First-principles data

crystal  space group  case  method  result
NbW2Mo4  Fmmm  -  vdW-DF-cx  mean density of states in a window of roughly ±0.2 eV centred on EF 0.483 states/eV per atom
(110) Sc4Y surface  I4/mmm, no. 139  4.7 Å slab  r2SCAN+SOC  mean density of states in a window of roughly ±0.2 eV centred on EF 2.979 states/eV per atom
In2PSb  P21/m, no. 11  -  r²SCAN  mean density of states in a window of roughly ±0.2 eV centred on EF 0.371 states/eV per atom
(101) Mn5Nb4Ta surface  P4/mmm, no. 123  11.9 Å slab  r2SCAN+SOC  mean density of states in a window of roughly ±0.2 eV centred on EF 0.562 states/eV per atom
(100) AlCoLa surface  Pbcm, no. 57  11.1 Å slab  vdW-DF3-opt1  mean density of states in a window of roughly ±0.2 eV centred on EF 0.811 states/eV per atom
(001) Co4LaB4 surface  P42/n, no. 86  7.5 Å slab  LDA  mean density of states in a window of roughly ±0.2 eV centred on EF 0.638 states/eV per atom
AsP  P21/m, no. 11  -  HSE06+D3(BJ)  mean density of states in a window of roughly ±0.2 eV centred on EF 0.046 states/eV per atom
InPt3  I4/mmm, no. 139  -  OFR2  mean density of states in a window of roughly ±0.2 eV centred on EF 0.879 states/eV per atom; mean Fermi speed 3.392 10⁵ m/s
(110) Al5CuCo2Ru2 surface  P4/mmm, no. 123  6.3 Å slab  GGA-PBEsol  mean density of states in a window of roughly ±0.2 eV centred on EF 0.754 states/eV per atom
Ir2Co3Ag  P3m1  (11-20) surface, 4.0 Å film  r²SCAN  mean density of states in a window of roughly ±0.2 eV centred on EF 0.640 states/eV per atom; spin polarisation near the Fermi level -31.44 %; maximum spin magnetic moment on a single atom 2.184 μ_B
(010) IrY2Si surface  Amm2, no. 38  10.3 Å slab  HSE12  mean density of states in a window of roughly ±0.2 eV centred on EF 0.455 states/eV per atom
(11-20) SnPdAuAg surface  P3m1, no. 156  9.2 Å slab  HSE03  mean density of states in a window of roughly ±0.2 eV centred on EF 0.304 states/eV per atom